First-principles data

Calculations on MgZnO2 (Pmc21) with Si replacing 12.5% of the Zn atoms, i.e. 2.6×10²¹ Si atoms per cm³ (ordered alloy, periodic array of neutral dopants, at the undoped r2SCAN lattice, site symmetry m, no spin-orbit coupling) with TASK on r²SCAN geometries (remark: not checked against measurements; the host is distorted throughout the cell; one dopant per cell can't show mixed charge states) yield a host-band free-carrier count per dopant of 0.00.
With HSE06 on r²SCAN geometries, we obtain for Sb-substituted InGaZnO4 (R3m, 25% of the Ga sublattice, 3.1×10²¹ cm⁻³) (crystal with Ga and Zn in separate layers, periodic array of neutral dopants, at the undoped r2SCAN lattice, site symmetry m, no spin-orbit coupling) (remark: not checked against measurements; one dopant per cell can't show mixed charge states) a host-band free-carrier count per dopant of 0.00.
Calculations on Ge-doped cubic BN (F-43m) with 3.12% of the N sites substituted (2.7×10²¹ cm⁻³) (periodic array of neutral dopants, at the undoped r2SCAN lattice, site symmetry 3m, no spin-orbit coupling) with r2SCAN meta-GGA (remark: not checked against measurements; another form is close in energy, and other methods may prefer it; one dopant per cell can't show mixed charge states) yield a host-band free-carrier count per dopant of 0.00.
With r2SCAN meta-GGA, we obtain for GaAs (space group F-43m) doped with 3.4×10²⁰ cm⁻³ Sc occupying 1.56% of the Ga sublattice (periodic array of neutral dopants, at the undoped r2SCAN lattice, no spin-orbit coupling) (remark: not checked against measurements) a host-band free-carrier count per dopant of 0.00.
Calculations on Se-doped 2H-WS2 (P63/mmc) with 2.08% of S sites substituted (7.7×10²⁰ cm⁻³) (bulk layered crystal, periodic array of neutral dopants, at the undoped r2SCAN+rVV10 lattice, no spin-orbit coupling) with LAK on r²SCAN+rVV10 geometries (remark: not checked against measurements) yield a host-band free-carrier count per dopant of 0.00.
With TASK on r²SCAN geometries, we obtain for Y-doped GaAs (F-43m, 6.25% of Ga sites substituted, 1.4×10²¹ cm⁻³) (periodic array of neutral dopants, at the undoped r2SCAN lattice, no spin-orbit coupling) (remark: not checked against measurements) a host-band free-carrier count per dopant of 0.00.
With r2SCAN meta-GGA, we obtain for Ge-doped AlN (P63mc, 1.39% of Al sites substituted, 6.7×10²⁰ cm⁻³) (periodic array of neutral dopants, at the undoped r2SCAN lattice, no spin-orbit coupling) (remark: not checked against measurements; one dopant per cell can't show mixed charge states) a host-band free-carrier count per dopant of 0.00.
With r2SCAN meta-GGA, we obtain for GaN (space group P63mc) doped with 2.7×10²¹ cm⁻³ Sn (6.25% of the N sublattice) (periodic array of neutral dopants, at the undoped r2SCAN lattice, no spin-orbit coupling) (remark: not checked against measurements; one dopant per cell can't show mixed charge states) a host-band free-carrier count per dopant of 0.00.
With r2SCAN meta-GGA, we obtain for As-substituted InGaZnO4 (R3m, 11.1% of the Ga sublattice, 1.4×10²¹ cm⁻³) (crystal with Ga and Zn in separate layers, periodic array of neutral dopants, at the undoped r2SCAN lattice, site symmetry m, no spin-orbit coupling) (remark: not checked against measurements; another form is close in energy, and other methods may prefer it; one dopant per cell can't show mixed charge states) a host-band free-carrier count per dopant of 0.00.
With TASK on r²SCAN+rVV10 geometries, we obtain for 2H-MoTe2 (P63/mmc) with F on 6.25% of the Te sites (1.6×10²¹ cm⁻³) (bulk layered crystal, periodic array of neutral dopants, at the undoped r2SCAN+rVV10 lattice, site symmetry 3m, no spin-orbit coupling) (remark: not checked against measurements; another form is close in energy, and other methods may prefer it; one dopant per cell can't show mixed charge states) a host-band free-carrier count per dopant of 0.00.
Calculations on Si3Ge (P-4m2) with V on 2.08% of the Si sites (7.5×10²⁰ cm⁻³) (ordered alloy, periodic array of neutral dopants, site beside 2 Si and 2 Ge, at the undoped r2SCAN lattice, site symmetry mm2, no spin-orbit coupling) with TASK on r²SCAN geometries (remark: not checked against measurements; another form is close in energy, and other methods may prefer it; one dopant per cell can't show mixed charge states) yield a host-band free-carrier count per dopant of 0.00.
With r2SCAN meta-GGA, we obtain for C-doped AlSb (F-43m, 6.25% of Al sites substituted, 1.1×10²¹ cm⁻³) (periodic array of neutral dopants, at the undoped r2SCAN+rVV10 lattice, no spin-orbit coupling) (remark: not checked against measurements; one dopant per cell can't show mixed charge states) a host-band free-carrier count per dopant of 0.00.